Calculated properties

DD-r2SCANH with spin-orbit coupling run on AuKTe2 [P4/mbm, #127] finished: excess of the least direct gap over the band gap by DD-r2SCANH = 0.33 eV
DD-r2SCANH run on NaLi3S2O8 [P2, #3] finished: excess of the least direct gap over the band gap by DD-r2SCANH = 0.12 eV
DD-r2SCANH with spin-orbit coupling run on NbAcO4 [I41/a, #88] finished: excess of the least direct gap over the band gap by DD-r2SCANH = 0.10 eV
DD-r2SCANH with spin-orbit coupling run on CdBi2S4 [Fd-3m, #227] finished: excess of the least direct gap over the band gap by DD-r2SCANH = 0.62 eV